First-principles data

Formula; Space group; Case; Functional; Remark; Result
ZnSnTeO₆; P321; free carriers (electrons); r2SCAN + spin-orbit coupling; -; "Seebeck coefficient at 300 K and a carrier concentration of 1e+18 cm⁻³ -325 μV K⁻¹; Seebeck coefficient at 300 K and a carrier concentration of 1e+19 cm⁻³ -144 μV K⁻¹; Seebeck coefficient at 300 K and a carrier concentration of 1e+20 cm⁻³ -39 μV K⁻¹"
Zn₂In₂S₅; R3m; free carriers (electrons); HSE06 + spin-orbit coupling; -; "Seebeck coefficient at 300 K and a carrier concentration of 1e+18 cm⁻³ -291 μV K⁻¹; Seebeck coefficient at 300 K and a carrier concentration of 1e+19 cm⁻³ -120 μV K⁻¹; Seebeck coefficient at 300 K and a carrier concentration of 1e+20 cm⁻³ -33 μV K⁻¹"
BaInTaO₅; C2/c; free holes; r2SCAN + spin-orbit coupling; -; "Seebeck coefficient at 300 K and a carrier concentration of 1e+18 cm⁻³ 700 μV K⁻¹; Seebeck coefficient at 300 K and a carrier concentration of 1e+19 cm⁻³ 502 μV K⁻¹; Seebeck coefficient at 300 K and a carrier concentration of 1e+20 cm⁻³ 304 μV K⁻¹; Seebeck coefficient at 300 K and a carrier concentration of 1e+21 cm⁻³ 114 μV K⁻¹"
Al2SbP; I-42d; electrons; HSE06 + spin-orbit coupling; -; "Seebeck coefficient at 300 K and a carrier concentration of 1e+18 cm⁻³ -450 μV K⁻¹; Seebeck coefficient at 300 K and a carrier concentration of 1e+19 cm⁻³ -261 μV K⁻¹; Seebeck coefficient at 300 K and a carrier concentration of 1e+20 cm⁻³ -104 μV K⁻¹; Seebeck coefficient at 300 K and a carrier concentration of 1e+21 cm⁻³ -29 μV K⁻¹"
Hf₂Ni₂AlSb; I-42d; free carriers (electrons); r2SCAN + spin-orbit coupling; The undoped crystal's own electrons and holes change the coefficient by 10 μV/K or more up to 10¹⁸ per cm³ at 600 K and up to 10¹⁹ at 900 K, and the second set's often at heavier doping and lower temperature too. Those values hang on the gap, and on giving electrons and holes the same relaxation time. HSE06 gives these bands a gap of 0.59 eV; "Seebeck coefficient at 300 K and a carrier concentration of 1e+18 cm⁻³ -534 μV K⁻¹; Seebeck coefficient at 300 K and a carrier concentration of 1e+19 cm⁻³ -341 μV K⁻¹; Seebeck coefficient at 300 K and a carrier concentration of 1e+20 cm⁻³ -172 μV K⁻¹; Seebeck coefficient at 300 K and a carrier concentration of 1e+21 cm⁻³ -46 μV K⁻¹"
pyrite platinum diphosphide; -; free carriers (electrons); HSE06 + spin-orbit coupling; -; "Seebeck coefficient at 300 K and a carrier concentration of 1e+18 cm⁻³ -468 μV K⁻¹; Seebeck coefficient at 300 K and a carrier concentration of 1e+19 cm⁻³ -282 μV K⁻¹; Seebeck coefficient at 300 K and a carrier concentration of 1e+20 cm⁻³ -161 μV K⁻¹; Seebeck coefficient at 300 K and a carrier concentration of 1e+21 cm⁻³ -95 μV K⁻¹"
TaSiAs; P4/nmm; holes; r2SCAN + spin-orbit coupling; The undoped crystal's own electrons and holes change the coefficient by 10 μV/K or more up to 10²¹ per cm³ at 300 K, up to 10²¹ at 600 K and up to 10²¹ at 900 K, and the second set's often at heavier doping and lower temperature too. Those values hang on the overlap, and on giving electrons and holes the same relaxation time. r2SCAN can close a real gap. HSE06 gives these bands no gap; "Seebeck coefficient at 300 K and a carrier concentration of 1e+18 cm⁻³ 4 μV K⁻¹; Seebeck coefficient at 300 K and a carrier concentration of 1e+19 cm⁻³ 4 μV K⁻¹; Seebeck coefficient at 300 K and a carrier concentration of 1e+20 cm⁻³ 6 μV K⁻¹; Seebeck coefficient at 300 K and a carrier concentration of 1e+21 cm⁻³ 15 μV K⁻¹"
Ca₂Sb; I4/mmm; free carriers (electrons); r2SCAN + spin-orbit coupling; The undoped crystal's own electrons and holes change the coefficient by 10 μV/K or more up to 10¹⁹ per cm³ at 300 K, up to 10²⁰ at 600 K and up to 10²⁰ at 900 K, and the second set's often at heavier doping and lower temperature too. Those values hang on the gap, and on giving electrons and holes the same relaxation time. r2SCAN usually makes a gap too narrow. HSE06 gives these bands a gap of 0.43 eV; "Seebeck coefficient at 300 K and a carrier concentration of 1e+18 cm⁻³ -68 μV K⁻¹; Seebeck coefficient at 300 K and a carrier concentration of 1e+19 cm⁻³ -123 μV K⁻¹; Seebeck coefficient at 300 K and a carrier concentration of 1e+20 cm⁻³ -136 μV K⁻¹; Seebeck coefficient at 300 K and a carrier concentration of 1e+21 cm⁻³ -25 μV K⁻¹"
SnB₂S₄; Cccm; free carriers (electrons); r2SCAN + spin-orbit coupling; -; "Seebeck coefficient at 300 K and a carrier concentration of 1e+18 cm⁻³ -562 μV K⁻¹; Seebeck coefficient at 300 K and a carrier concentration of 1e+19 cm⁻³ -366 μV K⁻¹; Seebeck coefficient at 300 K and a carrier concentration of 1e+20 cm⁻³ -191 μV K⁻¹; Seebeck coefficient at 300 K and a carrier concentration of 1e+21 cm⁻³ -77 μV K⁻¹"
RbZn₄(BO₃)₃; P2/c; free holes; r2SCAN + spin-orbit coupling; -; "Seebeck coefficient at 300 K and a carrier concentration of 1e+18 cm⁻³ 744 μV K⁻¹; Seebeck coefficient at 300 K and a carrier concentration of 1e+19 cm⁻³ 546 μV K⁻¹; Seebeck coefficient at 300 K and a carrier concentration of 1e+20 cm⁻³ 347 μV K⁻¹; Seebeck coefficient at 300 K and a carrier concentration of 1e+21 cm⁻³ 146 μV K⁻¹"
BeCdSn₂As₄; I-4; free holes; HSE06 + spin-orbit coupling; -; "Seebeck coefficient at 300 K and a carrier concentration of 1e+18 cm⁻³ 354 μV K⁻¹; Seebeck coefficient at 300 K and a carrier concentration of 1e+19 cm⁻³ 200 μV K⁻¹; Seebeck coefficient at 300 K and a carrier concentration of 1e+20 cm⁻³ 95 μV K⁻¹; Seebeck coefficient at 300 K and a carrier concentration of 1e+21 cm⁻³ 37 μV K⁻¹"
Ba₂Ca₂Sb₂S; I4/mmm; free carriers (electrons); r2SCAN + spin-orbit coupling; The undoped crystal's own electrons and holes change the coefficient by 10 μV/K or more up to 10¹⁸ per cm³ at 900 K, and the second set's often at heavier doping and lower temperature too. Those values hang on the gap, and on giving electrons and holes the same relaxation time. r2SCAN usually makes a gap too narrow. HSE06 gives these bands a gap of 0.88 eV; "Seebeck coefficient at 300 K and a carrier concentration of 1e+18 cm⁻³ -353 μV K⁻¹; Seebeck coefficient at 300 K and a carrier concentration of 1e+19 cm⁻³ -170 μV K⁻¹; Seebeck coefficient at 300 K and a carrier concentration of 1e+20 cm⁻³ -54 μV K⁻¹"
Sr5Ta4O15; P-3m1; holes; HSE06 + spin-orbit coupling; -; "Seebeck coefficient at 300 K and a carrier concentration of 1e+18 cm⁻³ 573 μV K⁻¹; Seebeck coefficient at 300 K and a carrier concentration of 1e+19 cm⁻³ 376 μV K⁻¹; Seebeck coefficient at 300 K and a carrier concentration of 1e+20 cm⁻³ 185 μV K⁻¹; Seebeck coefficient at 300 K and a carrier concentration of 1e+21 cm⁻³ 44 μV K⁻¹"
In₂SnO₅; Cmcm; free carriers (electrons); r2SCAN + spin-orbit coupling; -; "Seebeck coefficient at 300 K and a carrier concentration of 1e+18 cm⁻³ -306 μV K⁻¹; Seebeck coefficient at 300 K and a carrier concentration of 1e+19 cm⁻³ -130 μV K⁻¹; Seebeck coefficient at 300 K and a carrier concentration of 1e+20 cm⁻³ -34 μV K⁻¹"
spinel-type HgAl₂Se₄; -; free carriers (electrons); HSE06 + spin-orbit coupling; -; "Seebeck coefficient at 300 K and a carrier concentration of 1e+18 cm⁻³ -182 μV K⁻¹; Seebeck coefficient at 300 K and a carrier concentration of 1e+19 cm⁻³ -56 μV K⁻¹"
CdBeTe₂; Cm; free holes; HSE06 + spin-orbit coupling; -; "Seebeck coefficient at 300 K and a carrier concentration of 1e+18 cm⁻³ 375 μV K⁻¹; Seebeck coefficient at 300 K and a carrier concentration of 1e+19 cm⁻³ 193 μV K⁻¹; Seebeck coefficient at 300 K and a carrier concentration of 1e+20 cm⁻³ 74 μV K⁻¹; Seebeck coefficient at 300 K and a carrier concentration of 1e+21 cm⁻³ 33 μV K⁻¹"
Mg₂HgS₃; Fdd2; free carriers (electrons); r2SCAN + spin-orbit coupling; -; "Seebeck coefficient at 300 K and a carrier concentration of 1e+18 cm⁻³ -326 μV K⁻¹; Seebeck coefficient at 300 K and a carrier concentration of 1e+19 cm⁻³ -146 μV K⁻¹; Seebeck coefficient at 300 K and a carrier concentration of 1e+20 cm⁻³ -41 μV K⁻¹"
SrAgBi; P6₃/mmc; free carriers (electrons); r2SCAN + spin-orbit coupling; The undoped crystal's own electrons and holes change the coefficient by 10 μV/K or more up to 10²⁰ per cm³ at 300 K, up to 10²⁰ at 600 K and up to 10²⁰ at 900 K, and the second set's often at heavier doping and lower temperature too. Those values hang on the overlap, and on giving electrons and holes the same relaxation time. r2SCAN can close a real gap; "Seebeck coefficient at 300 K and a carrier concentration of 1e+18 cm⁻³ -53 μV K⁻¹; Seebeck coefficient at 300 K and a carrier concentration of 1e+19 cm⁻³ -71 μV K⁻¹; Seebeck coefficient at 300 K and a carrier concentration of 1e+20 cm⁻³ -108 μV K⁻¹; Seebeck coefficient at 300 K and a carrier concentration of 1e+21 cm⁻³ -29 μV K⁻¹"
Ba₂Mg₂As₂O; C2/m; free carriers (electrons); HSE06 + spin-orbit coupling; -; "Seebeck coefficient at 300 K and a carrier concentration of 1e+18 cm⁻³ -377 μV K⁻¹; Seebeck coefficient at 300 K and a carrier concentration of 1e+19 cm⁻³ -189 μV K⁻¹; Seebeck coefficient at 300 K and a carrier concentration of 1e+20 cm⁻³ -57 μV K⁻¹"
ordered Cd₀.₅Zn₀.₅Se; P3m1; free carriers (electrons); HSE06 + spin-orbit coupling; -; "Seebeck coefficient at 300 K and a carrier concentration of 1e+18 cm⁻³ -232 μV K⁻¹; Seebeck coefficient at 300 K and a carrier concentration of 1e+19 cm⁻³ -81 μV K⁻¹; Seebeck coefficient at 300 K and a carrier concentration of 1e+20 cm⁻³ -22 μV K⁻¹"
YIrSi₃; I4mm; free carriers (electrons); HSE06 + spin-orbit coupling; -; "Seebeck coefficient at 300 K and a carrier concentration of 1e+18 cm⁻³ 1 μV K⁻¹; Seebeck coefficient at 300 K and a carrier concentration of 1e+19 cm⁻³ 1 μV K⁻¹; Seebeck coefficient at 300 K and a carrier concentration of 1e+20 cm⁻³ 1 μV K⁻¹; Seebeck coefficient at 300 K and a carrier concentration of 1e+21 cm⁻³ 1 μV K⁻¹"
α-silver antimony sulfide; C2/c; free holes; HSE06 + spin-orbit coupling; -; "Seebeck coefficient at 300 K and a carrier concentration of 1e+18 cm⁻³ 661 μV K⁻¹; Seebeck coefficient at 300 K and a carrier concentration of 1e+19 cm⁻³ 464 μV K⁻¹; Seebeck coefficient at 300 K and a carrier concentration of 1e+20 cm⁻³ 272 μV K⁻¹; Seebeck coefficient at 300 K and a carrier concentration of 1e+21 cm⁻³ 105 μV K⁻¹"
lanthanum vanadate; P2₁/c; free carriers (electrons); r2SCAN + spin-orbit coupling; The electrons are so heavy that they may hop rather than move in bands, which the calculation assumes; "Seebeck coefficient at 300 K and a carrier concentration of 1e+18 cm⁻³ -767 μV K⁻¹; Seebeck coefficient at 300 K and a carrier concentration of 1e+19 cm⁻³ -569 μV K⁻¹; Seebeck coefficient at 300 K and a carrier concentration of 1e+20 cm⁻³ -370 μV K⁻¹; Seebeck coefficient at 300 K and a carrier concentration of 1e+21 cm⁻³ -172 μV K⁻¹"
magnesium alanate; P-3m1; free holes; HSE06 + spin-orbit coupling; -; "Seebeck coefficient at 300 K and a carrier concentration of 1e+18 cm⁻³ 686 μV K⁻¹; Seebeck coefficient at 300 K and a carrier concentration of 1e+19 cm⁻³ 488 μV K⁻¹; Seebeck coefficient at 300 K and a carrier concentration of 1e+20 cm⁻³ 292 μV K⁻¹; Seebeck coefficient at 300 K and a carrier concentration of 1e+21 cm⁻³ 124 μV K⁻¹"